At the revPBE+D3(BJ) level, wurtzite CdTe (space group P63mc) shows a bulk modulus of 45 GPa. Experimentally, CdTe (F-43m) has a bulk modulus of 42.1 GPa.
According to MACE-MPA-0 (machine-learned potential), cubic Laves phase NaAu2 (under an applied pressure of 2.5 GPa) has a bulk modulus of 71 GPa.